{"formula": "orthorhombic Mn2Si", "sg": "Immm, No. 71", "xc": "r²SCAN", "⟨V_Bader⟩(Mn) [Å3]": 11.4, "⟨V_Bader⟩(Si) [Å3]": 15.2}
{"formula": "tetragonal Ca2Cl2Cu2O4Yb", "sg": "I4/mmm, No. 139", "xc": "r2SCAN+U", "⟨V_Bader⟩(Ca) [Å3]": 12.5, "⟨V_Bader⟩(Yb) [Å3]": 12.5, "⟨V_Bader⟩(Cu) [Å3]": 10.0, "⟨V_Bader⟩(O) [Å3]": 11.8, "⟨V_Bader⟩(Cl) [Å3]": 27.1}
{"formula": "triclinic Mn2Ni3O24P6Sb", "sg": "P1, No. 1", "xc": "r2SCAN+U", "⟨V_Bader⟩(Ni) [Å3]": 8.5, "⟨V_Bader⟩(Mn) [Å3]": 9.4, "⟨V_Bader⟩(Sb) [Å3]": 8.8, "⟨V_Bader⟩(P) [Å3]": 2.9, "⟨V_Bader⟩(O) [Å3]": 14.8}
{"formula": "RbKThCl6", "sg": "P-31c", "xc": "r2SCAN+rVV10", "⟨V_Bader⟩(Rb) [Å3]": 28.9, "⟨V_Bader⟩(K) [Å3]": 21.7, "⟨V_Bader⟩(Th) [Å3]": 20.1, "⟨V_Bader⟩(Cl) [Å3]": 37.7}